Computed values

We ran r2SCAN+rVV10 on the band of the bend of SiH bonded to three Si (2 modes per cell) at the reacting site after the step SiH2Cl2(g) → SiHCl2* + H* (at the two atoms of one dimer (bare Si and bare Si)) on silicon (001) (clean, 2x1 reconstruction) (lateral cell size 2.4 nm²) (remark: not checked against measurements; this method's intensities are noisy on Si and Ge, and weak ones by twofold or more; the product may have lower forms) and found that its infrared band strength per cell for out-of-plane polarisation is 1.2 km/mol.

We ran rev-vdW-DF2 on the band of the antisymmetric Si-O stretch of O bonded to C and Si (mixed with the skeletal bend at Si bonded to C and three O; one mode per cell) at the reacting site after the step O-H* + SiPh(OMe)3 → O-SiPh(OMe)2* + MeOH on amorphous SiO$_{2}$ with 4.1 OH/nm² (lateral cell size 1.5 nm²) (remark: not checked against measurements; one small patch, and a learned potential made the glass; the product may have lower forms) and found that its infrared band strength per cell for out-of-plane polarisation is 28 km/mol.